Calculated properties

Crystal	Symmetry	Case	Functional	Result	experimental value
Cu3Au-type MnPt3	-	-	r²SCAN	transport spin polarization 26 %; minimum plasma energy ħω_p over all directions 6.19 eV; plasma frequency maximized over polarization directions 6.19 eV; resistivity–MFP product 7.9 10⁻¹⁶ Ω m²; resistivity times electron mean free path along the axis where the product is smallest 7.9 10⁻¹⁶ Ω m²; resistivity scaling figure of merit ρ0 × λ (worst axis) 7.9 10⁻¹⁶ Ω m²	-
tetragonal WSi2	-	-	r2SCAN+rVV10	magnetic moment 0.0 Bohr magnetons per atom	-
HfAlB4	P6/mmm	-	r²SCAN	ρ_calc 7.48 g/cm3; signed distance to the hull of all other phases (positive above) 91 meV per atom; E_coh per atom 6.26 eV/atom; density of states at the Fermi energy 0.21 per eV per atom	-
cubic La3GaCl3	Pm-3m, No. 221	-	r2SCAN+rVV10	heat of formation -1.9 eV/atom	-
MgIn2SnP4	I-42m	-	HSE	theoretical Eg 1.8 eV	-
orthorhombic Lu6YOs3	Pmma, No. 51	treated as non-magnetic	r²SCAN	cell volume per atom 24 Å³/atom	-
monoclinic Ra2LaI2Br5	P21/m, No. 11	-	HSE	theoretical Eg 3.9 eV	-
rhombohedral Mg3ONBr	R3m, No. 160	-	r2SCAN+rVV10 with independent particles and r2SCAN+rVV10's gap, where absorption reaches 1 per μm	threshold energy hν for an absorption coefficient of 1 per micron 2.42 eV	-
rhombohedral LiNbF6	R-3, No. 148	-	DD-r2SCANH with spin-orbit coupling	theoretical Eg 10.8 eV	-
Na3PO4	Pmn21	-	r²SCAN	heat of formation -2.4 eV/atom	Na3PO4 (P-421c): formation enthalpy = -1917.4 kJ/mol (298 K)
cubic PdSn2	Fm-3m, No. 225	-	r²SCAN	ρ_calc 8.39 g/cm3; signed distance to the hull of all other phases (positive above) -2 meV per atom; E_coh per atom 3.88 eV/atom; density of states at the Fermi energy 0.35 per eV per atom	-
rhombohedral ScNbN2	R-3m, No. 166	-	r²SCAN	cell volume per atom 11 Å³/atom	-